First-principles data

Q: What does r2SCAN give for KBaRhO3 (space group C2/m)?
A: The cell volume per atom is 17.5 Å³/atom.

Task: estimate the r2SCAN result for Li2GeF6 (space group P321).
Answer: bulk modulus K 50 GPa

Task: estimate the r²SCAN+rVV10 shifted to the HSE06 gap result for K2HgReCl8 (space group P2/m).
Answer: absorption threshold for vertical transitions at α = 1 μm⁻¹ 3.21 eV, computed energy difference ΔE (absorption onset minus band gap) 0.41 eV, absorption threshold for vertical transitions at α = 10 μm⁻¹ 4.43 eV, α_dir(589 nm) 0.00 per μm and ideal solar conversion efficiency of a 0.5 micron thick PV cell without phonon-assisted absorption 2.9 %

Task: estimate the r2SCAN result for ScRuPtIn (space group F-43m).
Answer: electronic density of states N(E_F) with SO coupling 0.14 per eV per atom

Task: estimate the r2SCAN result for NiPdZn2 (space group Fm-3m).
Answer: average volume of nickel atoms by Bader partitioning 12.5 Å3, average volume of palladium atoms by Bader partitioning 16.5 Å3 and average volume of zinc atoms by Bader partitioning 11.2 Å3

Task: estimate the r2SCAN result for MgSnF4 (space group Cmc2_1).
Answer: distance to the convex hull 34 meV/atom, cohesive energy of the solid 4.50 eV per atom, mass density 4.35 g/cc and E_form (SOC) -3.081 eV per atom

Q: What does r2SCAN give for cobalt phosphoselenide (CoPSe) (space group Pca2_1)?
A: The minimum Co–P interatomic distance is 2.24 Å and the minimum P–Se interatomic distance is 2.31 Å.

Task: estimate the r²SCAN+rVV10 result for La3AgO (space group Pnma).
Answer: cell volume per atom 25.4 Å³/atom

Task: estimate the r²SCAN+rVV10 result for SrRhSb (space group P2_1/c) (remark: metallic, and in good metals electrons carry most of the heat).
Answer: K/μ 2.58, longitudinal acoustic velocity 3.58 km/s, transverse speed of sound 1.81 km/s, Debye-averaged speed of sound 2.03 km/s, T_Debye 205 K and minimum lattice thermal conductivity 0.46 W/m·K

Task: estimate the r2SCAN result for Ba2Au4Sn3Bi (space group P-4m2).
Answer: electron occupation of the 5p subshell per tin atom 3.2, DOS-weighted average of E − E_F over occupied Sn 5p states -2.74 eV, electron occupation of the 6s subshell per bismuth atom 1.9, DOS-weighted average of E − E_F over occupied Bi 6s states -11.03 eV, electron occupation of the 6p subshell per bismuth atom 3.6 and DOS-weighted average of E − E_F over occupied Bi 6p states -3.09 eV

Task: estimate the r²SCAN+U+rVV10 shifted to the HSE06 gap result for Ni2MnBr6 (space group C2/m).
Answer: n(0) 2.03, high-frequency dielectric constant 4.13, refractive index at 589 nm 2.10, Δn(λ → ∞) 0.073, birefringence (λ = 589 nm) 0.088 and Abbe number V_d 20

Q: What does r2SCAN give for La2Ni4AgP3 (space group P-4m2)?
A: The unscreened Drude plasma frequency ħω_p is 3.28 eV, the minimum unscreened ħω_p over polarizations is 1.90 eV, the lowest plasmon energy is 14.99 eV, the percentage of solar radiation absorbed by an opaque slab is 50 %, the T_vis of a 10 nm film is 29 % and the spectral width of the hyperbolic regime is 0.00 eV.

Q: What does r2SCAN give for Mg3Cd(CO3)4 (space group R32)?
A: The mean Bader charge on magnesium atoms is 1.78 e, the mean Bader charge on cadmium atoms is 1.44 e, the mean Bader charge on carbon atoms is 2.41 e and the mean Bader charge on oxygen atoms is -1.37 e.

Task: estimate the r²SCAN shifted to the HSE06 gap result for Mg6Sn2Ge (space group Immm).
Answer: refractive index n along [100] at λ = 589 nm 5.49, refractive index n along [010] at λ = 589 nm 5.56 and refractive index along the c axis at 589 nm 5.68

Q: What does r2SCAN give for AgGaCr4Se8 (space group F-43m)?
A: The J_s is 0.46 T.

Task: estimate the r2SCAN result for Ba2PrRuO6 (space group C2/m).
Answer: ΔE_f -2.62 eV per atom

Task: estimate the r²SCAN+rVV10 result for C26H24MnN6O2S2 (space group P-1).
Answer: mean-field transition temperature T_MF 55 K, θ_CW -56 K, magnon bandwidth W 5.7 meV and spin-wave velocity v_sw (maximum) 4.9 km/s

Q: What does r2SCAN give for Li2B6O9F2 (space group Cc)?
A: The cell volume per atom is 10.3 Å³/atom.

Task: estimate the r2SCAN result for γ-dicalcium silicate (space group Pnma).
Answer: average volume of calcium atoms by Bader partitioning 12.2 Å3, average volume of silicon atoms by Bader partitioning 2.9 Å3 and average volume of oxygen atoms by Bader partitioning 17.2 Å3

Q: What does r²SCAN+rVV10 give for YAuSe2 (space group Pmn2_1)?
A: The average volume of yttrium atoms by Bader partitioning is 15.4 Å3, the average volume of gold atoms by Bader partitioning is 25.7 Å3 and the average volume of selenium atoms by Bader partitioning is 29.3 Å3.

Task: estimate the r²SCAN+U result for Na3Fe3(PO4)4 (space group C2/c).
Answer: mean Bader charge on sodium atoms 0.91 e, mean Bader charge on iron atoms 2.02 e, mean Bader charge on phosphorus atoms 3.87 e and mean Bader charge on oxygen atoms -1.52 e

Task: estimate the r2SCAN result for MgAg2Ga (space group P4/mmm).
Answer: ΔE_f -0.10 eV per atom

Task: estimate the r2SCAN result for Ba8RhPdAu2 (space group P2/m).
Answer: electric field gradient V_zz at Rh -2.31 ×10²¹ V/m², EFG asymmetry parameter η at the Rh site 0.02, electric field gradient V_zz at Pd -3.81 ×10²¹ V/m², EFG asymmetry parameter η at the Pd site 0.31, abs(C_Q) for Pd 60.8 MHz and highest Pd NQR frequency 17.9 MHz

Q: What does HSE06 give for Ca4GeSe5 (space group I4)?
A: The computed E_g is 2.79 eV.

Q: What does r2SCAN give for Sc4SbN2S (space group P-6m2)?
A: The DOS(E_F) is 0.54 per eV per atom.

Task: estimate the r2SCAN result for vanadium digermanide (VGe2) (space group I4/mcm).
Answer: abs(C_Q) for Ge 72.1 MHz and highest Ge NQR frequency 12.0 MHz

Q: What does r2SCAN give for Ca2Pd3Ga4Ge (space group P-4m2)?
A: The computed E_g is 0.00 eV.

Task: estimate the r²SCAN+U result for NiAlCrO4 (space group P4_1).
Answer: m_h (∥ ab) 24 m_e and m_h* (∥ c) 5.3 m_e

Q: What does r2SCAN give for NiSi3P4 (space group I-42m)?
A: The K/μ is 1.64, the longitudinal acoustic velocity is 8.10 km/s, the transverse speed of sound is 4.69 km/s, the Debye-averaged speed of sound is 5.21 km/s, the T_Debye is 599 K and the minimum lattice thermal conductivity is 1.5 W/m·K.

Task: estimate the r²SCAN+rVV10 result for BaLaMnTe4 (space group P2_1/m).
Answer: density of states effective mass for electrons 2.3 m_e, N_C (300 K) 8.7e+19 per cm³, separation between the lowest conduction band and the next one of the same spin 0.00 eV, effective mass (holes) 0.13 m_e, density of states effective mass of holes 2.2 m_e and hole effective density of states (Nv) at 300 K 8.2e+19 per cm³

Q: What does r2SCAN give for Er4Ir7Ge6 (space group Im-3m)?
A: The L* (CIELAB colour) is 76, the CIELAB a* is -3, the b* is -1 and the CIELAB chroma C* is 3.

Q: What does r2SCAN give for Ag5Au6Ga (space group Immm)?
A: The electronic density of states N(E_F) with SO coupling is 0.28 per eV per atom.